DFT results

r2SCAN+D3(BJ) gives WMoS2Se2 (Pm, monoclinic) a lattice constant a of 5.595 Å, a lattice constant b of 3.233 Å, a lattice constant c of 12.79 Å, a density of 7.206 g/cm³, a mean distance to the nearest neighbour of 2.443 Å and a β of the conventional cell of 90.86 °.

Stillinger-Weber (force field) gives Cd2HgZn2S5 (R3m, rhombohedral) an elastic constant C44 of 29.65 GPa, a Poisson's ratio (Hill average) of 0.304, a longitudinal speed of sound in a polycrystal of 4.885 km/s, a transverse speed of sound in a polycrystal of 2.592 km/s and an elastic Debye temperature of 304.5 K.

r2SCAN+D3(BJ) predicts that a N atom occupying an O lattice site (site 3 of 3) in ordered Mg0.6Zn0.4O (R-3m, rhombohedral) (1 in 20) (remark: doubtful: it includes the strain energy of another functional's geometry) has a substitution energy of 5.3 eV.

LDA predicts that Pb2Ge2TeSe3 (Cm) has a bulk modulus of 47 GPa.

optB88-vdW predicts that a (100)-oriented surface of SnCd2F6 (I4/mmm, tetragonal) (5.9 Å film) has a calculated band gap of 1.7 eV.

MACE-MPA-0 (machine-learned potential) predicts that a neutral Ti-site vacancy (11-fold site) in Ti2Ga (P6_3/mmc, hexagonal) (36-atom cell, Ti-rich) has a formation energy of 1.7 eV.

r2SCAN gives SiGeS4O12 (P-1) a density of 3.080 g/cm³, a mean distance to the nearest neighbour of 1.578 Å, a lattice constant a of 4.830 Å, a lattice constant b of 6.646 Å, a lattice constant c of 7.071 Å and a mean distance from Ge to its 6 nearest neighbours of 1.885 Å.

PBE predicts that the neutral Te self-interstitial in ordered Sb2Te2.5Se0.5 (P1, triclinic) (30-atom cell, from the pure elements) (remark: doubtful: it includes the strain energy of another functional's geometry) has a formation energy of 2.6 eV.

PBE gives an Al atom occupying a Ge lattice site (site 2 of 6) in ordered Ge0.75Si0.25 (P3m1, trigonal) (1 in 24) a calculated gap between filled and empty levels of 0.000 eV.

LDA predicts that a (111)-cut slab of MgAg3 (about 7 Å thick, with Pb for the outermost Mg) (remark: doubtful) has a work function of 4.4 eV.

rev-vdW-DF2 gives ordered GeS0.5Se0.5 (P2_1/m, monoclinic) a mean spacing of the layers of 5.376 Å.

HSEsol gives a substitutional N impurity in a sheet of C (carbon) (3.12% N) a calculated gap between filled and empty levels of 0.000 eV.

PBE+D3 predicts that a sheet of Ge5SiP6 (Cm) (2 layers) has an electron affinity of 4.2 eV.

LDA predicts that a neutral H interstitial defect in TiTaCo6 (P4/mmm, tetragonal) (32-atom cell) has a density of states within about 0.4 eV of the Fermi level of 1.096 states/eV per atom.

PBEsol predicts that a (100)-oriented surface of ordered Sc0.6Al0.4N (C2/m, monoclinic) (17.7 Å film) has an ionization energy of 4.9 eV.

PBEsol gives Sr5CaSnGeO2 (Amm2, orthorhombic) a mean distance from Ca to its 2 nearest neighbours of 2.367 Å.